Calculated properties

| crystal | system | theory | ΔQ (0/-1) [amu^½ Å] | maximum atomic displacement between charge states 0 and -1 [Å] |
|---|---|---|---|---|
| m-hafnium oxide | oxygen monovacancy, oxygen site having 4 hafnium neighbours, mean distance 2.20 Å, excess of spin-up over spin-down worth 0 μB at charge 0 and 1 μB at charge -1 | DD-r2SCAN | 2.34 | 0.10 |